Calculated properties

| Compound | Space group | Case | measured | Functional | Remark | Result |
|---|---|---|---|---|---|---|
| Cu3In3SiSe8 | P-4 | lattice fixed to that of Cu3Ga3SiSe8 | - | r²SCAN | without LO-TO splitting | highest optical phonon frequency at Γ 444 cm-1 |
| BiTeS2 | C2 | - | - | GW (G0W0@PBEsol) | - | calculated bandgap energy 0.9 eV |
| stannite Cu2MnSnSe4 | - | - | a = 5.744 Å (tetragonal), density 5.42 g/cm³ (tetragonal, experimental density) | r²SCAN | - | lattice parameter a 5.764 Å; c lattice constant 11.41 Å; volumetric mass density 5.403 g cm⁻³; mean distance to the closest neighbouring atom 2.453 Å; shortest Cu–neighbor distance in the first coordination shell 2.416 Å; distance from Cu to its farthest first-shell neighbor 2.416 Å |
| CaAu2In | Fm-3m | - | - | r²SCAN-L | - | V/N 22 Å³ per atom |
| Nb5Mo3 | P4/mmm | at 6 gigapascals | - | HSE12s | - | V/N 16 Å³ per atom |
| Ag2LiRhH6 | Fm-3m | - | - | DFT-LDA | - | orientationally averaged effective hole mass (harmonic average) 0.952 m0; Voigt–Reuss–Hill shear modulus 12.27 GPa; Hill-averaged Young's modulus 35.20 GPa; elastic stiffness c11 122.0 GPa; elastic stiffness c12 73.83 GPa; elastic stiffness c44 7.53 GPa |
| ZrHgTe2 | R-3m | - | - | PET-OMAD-S (machine-learned potential) | - | elastic stiffness c44 15.34 GPa; isotropic Poisson ratio (VRH) 0.252; polycrystalline longitudinal elastic wave velocity v_l 2.594 km/s; shear sound speed (polycrystalline) 1.494 km/s; Debye temperature from elastic wave velocities 162.7 K |
| AgMn2GaTe4 | I-42m | - | - | r²SCAN | - | E_form -0.5 eV/atom |
| 1T-SiTe2 | - | - | - | rVV10 | - | average DOS within approximately ±0.2 eV of the Fermi level 0.525 states/eV per atom; mean Fermi velocity ⟨v_F⟩ 5.035 10⁵ m/s |
| B2 CoAl | Pm-3m | +4.5% shear, axes [001] and [110] | - | MEAM (force field) | - | softest optical mode frequency at q = 0 (negative if unstable) 263.3 cm-1 |
| Tl3AsO4 | P63 | - | - | SevenNet-0 (machine-learned potential) | - | E_form -1.1 eV/atom |
| BaSe3 | Cmcm | - | - | DFT-LDA | - | Voigt–Reuss–Hill shear modulus 8.96 GPa; Hill-averaged Young's modulus 24.00 GPa; isotropic Poisson ratio (VRH) 0.339; polycrystalline longitudinal elastic wave velocity v_l 2.693 km/s; shear sound speed (polycrystalline) 1.331 km/s; Debye temperature from elastic wave velocities 142.1 K |
| V2WMo2 | R-3m | - | - | GGA-PBEsol | - | basal-plane ρλ 7.471 10⁻¹⁶ Ω m²; c-axis resistivity–mean free path product 7.799 10⁻¹⁶ Ω m²; isotropic Poisson ratio (VRH) 0.326; polycrystalline longitudinal elastic wave velocity v_l 5.961 km/s; shear sound speed (polycrystalline) 3.032 km/s; Debye temperature from elastic wave velocities 416.0 K |
| MgHf2Rh | P4mm | at 6 gigapascals | - | r²SCAN | - | V/N 18 Å³ per atom |
| TaTiN2 | P321 | - | - | r²SCAN | - | bulk resistivity at room temperature 46 uOhm cm |
| Zr2SnN | R-3m | - | - | GGA-PBEsol | - | V/N 17 Å³ per atom |